clean amorphous InGaZnO4 surface, Ga atom (bonded to 2 C, and to O of the surface) of intact adsorbed GaEt3, coverage 0.86 per nm²; HSE06 ΔSCF on r2SCAN+rVV10 geometries (remark: its lab check passed, but had no case like this; one small patch, and a learned potential made the glass; partly dissociated, with a bond stretched by over 18%; its calibration, in a metal, may not carry over; at best metastable, as a reacted form is lower); Ga 2p3/2 core ionization energy (relative to the vacuum level of the surface with no adsorbate, calibrated using one experimental peak) 1123.06 eV
clean GaN(10-10), surface Ga atom (bonded to 3 N, and to N of the adsorbate; 0.1 Å below the adsorbate-free surface's top heavy atom) beside reacted SiMe3(NMe2) (split into C4H12NSi (on Ga and N) and CH3 (on Ga)), coverage 1.01 per nm²; PBEsol ΔSCF on r2SCAN+rVV10 geometries (remark: its lab check passed, but had no case like this; its calibration, in a metal, may not carry over; other products may be lower); Ga 2p3/2 core ionization energy (relative to the vacuum level of the surface with no adsorbate, calibrated using one experimental peak) 1121.65 eV